With PBEsol, we obtain for CoCu8 intermetallic (I4/mmm, No. 139) (remark: without LO-TO splitting) a highest zone-center phonon frequency of 243 cm-1.
With HSE06, we obtain for Sc2Mg intermetallic (Cmcm, No. 63) a formation energy of -0.04 eV/atom.
With r²SCAN, we obtain for TiPd3Au2 intermetallic (Cmmm, No. 65) a formation energy of -0.46 eV/atom.
Calculations on InAl3Ga3P4Sb3 (Cm, No. 8) with HSE06 yield a formation energy of -0.38 eV/atom.
With r²SCAN, we obtain for scandium aluminum nitride (ScAlN2) (R-3m, No. 166) (under 7.5 GPa) a volume of 9.6 Å³/atom.
Calculations on In4AlN2As3 (R3m) with SevenNet-l3i5 (machine-learned potential) (remark: without LO-TO splitting) yield a highest zone-center phonon frequency of 613 cm-1.
With r2SCAN+SOC, we obtain for La2ScSn2 (Immm) a formation energy of -0.80 eV/atom.
Calculations on In3AlAs2Sb2 (Pmm2, No. 25) with PET-OMAD-S (machine-learned potential) yield a formation energy of -0.15 eV/atom.
Calculations on ruthenium copper platinum oxide (Ru2CuPtO8) (Immm, No. 71) with HSE06 yield a volume of 10.2 Å³/atom.
Calculations on beta-cristobalite silicon dioxide (I-42d, No. 122) with PBEsol yield an elastic Debye temperature of 470.9 K. In the lab, SiO2 (phase not stated) shows a Debye temperature of 586 K (single crystal).
Calculations on VPdSi2 (P4/mmm) with HSE06 (remark: doubtful: it includes the strain energy of another functional's geometry) yield a formation energy of -0.33 eV/atom.
Calculations on strontium metaniobate (Pbam, No. 55) with PBEsol (remark: doubtful: two programs disagree under PBEsol) yield a mean electron effective mass of 0.70 m_e.
With rVV10, we obtain for cinnabar-type mercury oxide (+4.5% biaxial strain parallel to (11-20), zero out-of-plane strain) (remark: without LO-TO splitting) a highest zone-center phonon frequency of 535 cm-1.
Calculations on ruthenium germanide (RuGe2) (C2/m, No. 12) with r²SCAN yield a lowest optical phonon at the zone centre (negative if imaginary) of 123.4 cm⁻¹.
With BEEF-vdW, we obtain for Ti3Pd2 intermetallic (I4/mmm, No. 139) a formation energy of -0.38 eV/atom.
With PBEsol, we obtain for Au2AsPO8 (C2, No. 5) (uniaxial strain ε = +2.4% along [010]) a lowest optical phonon at the zone centre (negative if imaginary) of 87.76 cm⁻¹, a mean electronic relative permittivity of 4.130 and a long-wavelength refractive index (mean over directions) of 2.032.
With r²SCAN, we obtain for Na2TlBiI4Br2 (P1, No. 1) a volume of 39.6 Å³/atom.
Calculations on Rh3Al intermetallic (P4/mbm, No. 127) with HSE06 yield a density of states within about 0.4 eV of the Fermi level of 0.531 states/eV per atom.
With LDA, we obtain for HfAgZn2 intermetallic (Fm-3m, No. 225) (remark: without LO-TO splitting) a highest zone-center phonon frequency of 206 cm-1.
With PET-OMat-S (machine-learned potential), we obtain for beryllium magnesium cadmium selenide (Be2MgCdSe4) (I-4, No. 82) a lowest optical phonon at the zone centre (negative if imaginary) of 76.42 cm⁻¹.
Calculations on K5AuO2S (P4/mmm) with HSE06 yield a volume of 27.8 Å³/atom.
With HSE06, we obtain for cesium gold calcium telluride (CsAuCaTe2) (Cmme, No. 67) (remark: without LO-TO splitting) a highest zone-center phonon frequency of 227 cm-1.
With HSE06, we obtain for Ga2In5As2Sb5 (R3m) a formation energy of -0.25 eV/atom.
With PBEsol, we obtain for cesium potassium actinium telluride (CsK2Ac3Te6) (C2/m, No. 12) a bulk modulus of 25 GPa.
With SG4, we obtain for Li2ZnBr4 (P-42m) a static dielectric constant of 5.3.
Calculations on thallium scandium cadmium fluoride (TlScCdF6) (P312, No. 149) (lattice fixed to that of CsScCdF6) with PET-MAD-S 1.6 (machine-learned potential) (remark: without LO-TO splitting) yield a highest zone-center phonon frequency of 471 cm-1.
With LDA, we obtain for MnP2 (P6/mmm) (remark: not the ground state; doubtful: it relaxed to a cell whose proportions differ from the given one's by over 8%) a net magnetic moment of 0.00 μB/atom.
Calculations on Ag4Pt2GaSi (P-6m2) with PET-OMAD-S (machine-learned potential) yield a formation energy of -0.18 eV/atom.
Calculations on VNi2 intermetallic (Cmcm, No. 63) with MACE-MPA-0 (machine-learned potential) yield a bulk modulus of 195 GPa.
Calculations on VTa intermetallic (P4/nmm, No. 129) (lattice fixed to that of VW) with PBEsol yield a phonon-limited resistivity at 300 K of 20.0 μΩ cm.
Calculations on yttrium gold boride (YAu3B2) (P6/mmm, No. 191) (lattice fixed to that of YIr3B2) with PBEsol yield a resistivity times mean free path, ρλ (along c) of 7.246 10⁻¹⁶ Ω m².
With HSE06, we obtain for K5H4Br (Immm, No. 71) (lattice fixed to that of K5H4Cl) a computed smallest direct gap of 4.704 eV.